First-principles data

| Compound | Space group | Theory | Result |
|---|---|---|---|
| Cs₂F₆Pt | P3̄m1, trigonal | DFT-r2SCAN | Cs-projected ⟨ωph⟩ 64 cm⁻¹; Pt-projected ⟨ωph⟩ 184 cm⁻¹; F-projected ⟨ωph⟩ 301 cm⁻¹ |
| Ba₂CoF₆ | P1̄, triclinic | r²SCAN+U | Ba-projected ⟨ωph⟩ 103 cm⁻¹; Co-projected ⟨ωph⟩ 224 cm⁻¹; F-projected ⟨ωph⟩ 242 cm⁻¹ |
| AsFO₄Ti | C2/c, monoclinic | DFT-r2SCAN | Ti-projected ⟨ωph⟩ 321 cm⁻¹; As-projected ⟨ωph⟩ 327 cm⁻¹; O-projected ⟨ωph⟩ 464 cm⁻¹; F-projected ⟨ωph⟩ 305 cm⁻¹ |
| AgCaLaSeTe₂ | Cmcm, orthorhombic | r²SCAN+rVV10 | Ag-projected ⟨ωph⟩ 86 cm⁻¹; Ca-projected ⟨ωph⟩ 116 cm⁻¹; La-projected ⟨ωph⟩ 105 cm⁻¹; Te-projected ⟨ωph⟩ 97 cm⁻¹; Se-projected ⟨ωph⟩ 127 cm⁻¹ |
| BaIn2Te2S2 | Cccm | r²SCAN+rVV10 | Ba-projected ⟨ωph⟩ 76 cm⁻¹; In-projected ⟨ωph⟩ 119 cm⁻¹; Te-projected ⟨ωph⟩ 102 cm⁻¹; S-projected ⟨ωph⟩ 211 cm⁻¹ |
| Mn5O9F | P1 | r²SCAN+U+rVV10 | Mn-projected ⟨ωph⟩ 322 cm⁻¹; O-projected ⟨ωph⟩ 490 cm⁻¹; F-projected ⟨ωph⟩ 333 cm⁻¹ |
| CuMnS₄Zr | Imma, orthorhombic | DFT-r2SCAN | Cu-projected ⟨ωph⟩ 127 cm⁻¹; Mn-projected ⟨ωph⟩ 168 cm⁻¹; Zr-projected ⟨ωph⟩ 135 cm⁻¹; S-projected ⟨ωph⟩ 235 cm⁻¹ |
| monoclinic LaO₄Ta | - | DFT-r2SCAN | La-projected ⟨ωph⟩ 132 cm⁻¹; Ta-projected ⟨ωph⟩ 176 cm⁻¹; O-projected ⟨ωph⟩ 422 cm⁻¹ |
| BaGa₂GeSe₆ | P1, triclinic | r²SCAN+rVV10 | Ba-projected ⟨ωph⟩ 53 cm⁻¹; Ga-projected ⟨ωph⟩ 181 cm⁻¹; Ge-projected ⟨ωph⟩ 207 cm⁻¹; Se-projected ⟨ωph⟩ 143 cm⁻¹ |
| pyrite-type MnS₂ | - | DFT-r2SCAN | Mn-projected ⟨ωph⟩ 142 cm⁻¹; S-projected ⟨ωph⟩ 248 cm⁻¹ |
| BiO₃Rh | R3c, rhombohedral | DFT-r2SCAN | Bi-projected ⟨ωph⟩ 101 cm⁻¹; Rh-projected ⟨ωph⟩ 236 cm⁻¹; O-projected ⟨ωph⟩ 414 cm⁻¹ |
| HoPtSn | P6̄2m, hexagonal | DFT-r2SCAN | Ho-projected ⟨ωph⟩ 100 cm⁻¹; Pt-projected ⟨ωph⟩ 93 cm⁻¹; Sn-projected ⟨ωph⟩ 137 cm⁻¹ |
| Nd3BeCrS7 | P63 | DFT-r2SCAN | Nd-projected ⟨ωph⟩ 107 cm⁻¹; Be-projected ⟨ωph⟩ 465 cm⁻¹; Cr-projected ⟨ωph⟩ 226 cm⁻¹; S-projected ⟨ωph⟩ 240 cm⁻¹ |
| O₆PrSbSr₂ | P2₁/c, monoclinic | DFT-r2SCAN | Sr-projected ⟨ωph⟩ 129 cm⁻¹; Pr-projected ⟨ωph⟩ 152 cm⁻¹; Sb-projected ⟨ωph⟩ 242 cm⁻¹; O-projected ⟨ωph⟩ 389 cm⁻¹ |
| natrolite (Na₂Al₂Si₃O₁₀·2H₂O) | - | DFT-r2SCAN | Na-projected ⟨ωph⟩ 186 cm⁻¹; Al-projected ⟨ωph⟩ 492 cm⁻¹; H-projected ⟨ωph⟩ 1686 cm⁻¹; Si-projected ⟨ωph⟩ 602 cm⁻¹; O-projected ⟨ωph⟩ 488 cm⁻¹ |
| CdMg₃₀O₃₂Zn | P4/mmm, tetragonal | DFT-r2SCAN | Mg-projected ⟨ωph⟩ 345 cm⁻¹; Cd-projected ⟨ωph⟩ 170 cm⁻¹; Zn-projected ⟨ωph⟩ 191 cm⁻¹; O-projected ⟨ωph⟩ 441 cm⁻¹ |
| Zr2Cd | I4/mmm | DFT-r2SCAN | Zr-projected ⟨ωph⟩ 139 cm⁻¹; Cd-projected ⟨ωph⟩ 99 cm⁻¹ |
| Tutton salt Tl₂Mg(SeO₄)₂·6H₂O | - | DFT-r2SCAN | Tl-projected ⟨ωph⟩ 40 cm⁻¹; Mg-projected ⟨ωph⟩ 320 cm⁻¹; H-projected ⟨ωph⟩ 1700 cm⁻¹; Se-projected ⟨ωph⟩ 321 cm⁻¹; O-projected ⟨ωph⟩ 410 cm⁻¹ |
| K3VO3S | P21/m | DFT-r2SCAN | K-projected ⟨ωph⟩ 122 cm⁻¹; V-projected ⟨ωph⟩ 393 cm⁻¹; O-projected ⟨ωph⟩ 390 cm⁻¹; S-projected ⟨ωph⟩ 199 cm⁻¹ |
| CaCuAs2O7 | P21/c | DFT-r2SCAN | Ca-projected ⟨ωph⟩ 196 cm⁻¹; Cu-projected ⟨ωph⟩ 205 cm⁻¹; As-projected ⟨ωph⟩ 327 cm⁻¹; O-projected ⟨ωph⟩ 462 cm⁻¹ |
| Cs3FeBr5 | I4/mcm | r²SCAN+U+rVV10 | Cs-projected ⟨ωph⟩ 54 cm⁻¹; Fe-projected ⟨ωph⟩ 172 cm⁻¹; Br-projected ⟨ωph⟩ 82 cm⁻¹ |
| Cr₂Se₃ | P3̄1c, trigonal | DFT-r2SCAN | phonon band centre 177 cm⁻¹; Debye temperature ΘD based on the mean phonon frequency ⟨ω⟩ 339 K; max. phononic bandgap width 0 cm⁻¹; zero-point energy 32.9 meV per atom; gravimetric heat capacity at constant volume (298 K) 0.342 J g⁻¹ K⁻¹ |
| durangite (AlAsFNaO₄) | - | DFT-r2SCAN | Na-projected ⟨ωph⟩ 198 cm⁻¹; Al-projected ⟨ωph⟩ 422 cm⁻¹; As-projected ⟨ωph⟩ 346 cm⁻¹; O-projected ⟨ωph⟩ 494 cm⁻¹; F-projected ⟨ωph⟩ 362 cm⁻¹ |
| Li₂Nb₂S₃Se | P3m1, trigonal | DFT-r2SCAN | Li-projected ⟨ωph⟩ 276 cm⁻¹; Nb-projected ⟨ωph⟩ 217 cm⁻¹; Se-projected ⟨ωph⟩ 184 cm⁻¹; S-projected ⟨ωph⟩ 292 cm⁻¹ |
| BeP₂ | P2₁/c, monoclinic | DFT-r2SCAN | Be-projected ⟨ωph⟩ 530 cm⁻¹; P-projected ⟨ωph⟩ 331 cm⁻¹ |
| wurtzite-derived N₄WZn₃ | - | DFT-r2SCAN | Zn-projected ⟨ωph⟩ 174 cm⁻¹; W-projected ⟨ωph⟩ 198 cm⁻¹; N-projected ⟨ωph⟩ 554 cm⁻¹ |
| Cd2OSe | Pnma | DFT-r2SCAN | Cd-projected ⟨ωph⟩ 103 cm⁻¹; O-projected ⟨ωph⟩ 373 cm⁻¹; Se-projected ⟨ωph⟩ 125 cm⁻¹ |
| Ca₂HfMoO₆ | P2₁/c, monoclinic | r²SCAN+U | Ca-projected ⟨ωph⟩ 207 cm⁻¹; Hf-projected ⟨ωph⟩ 164 cm⁻¹; Mo-projected ⟨ωph⟩ 251 cm⁻¹; O-projected ⟨ωph⟩ 413 cm⁻¹ |
| AgIn₄SbSe₈ | R3m, rhombohedral | r²SCAN+rVV10 | Ag-projected ⟨ωph⟩ 81 cm⁻¹; In-projected ⟨ωph⟩ 107 cm⁻¹; Sb-projected ⟨ωph⟩ 110 cm⁻¹; Se-projected ⟨ωph⟩ 136 cm⁻¹ |
| O₈SiZr₃ | I4̄2m, tetragonal | DFT-r2SCAN | Zr-projected ⟨ωph⟩ 226 cm⁻¹; Si-projected ⟨ωph⟩ 545 cm⁻¹; O-projected ⟨ωph⟩ 481 cm⁻¹ |
| ordered Mg₀.₇₅Zn₀.₂₅Se | P4̄3m, cubic | r²SCAN+rVV10 | Mg-projected ⟨ωph⟩ 255 cm⁻¹; Zn-projected ⟨ωph⟩ 139 cm⁻¹; Se-projected ⟨ωph⟩ 142 cm⁻¹ |
| GeSi3 | P-4m2 | DFT-r2SCAN | Ge-projected ⟨ωph⟩ 192 cm⁻¹; Si-projected ⟨ωph⟩ 337 cm⁻¹ |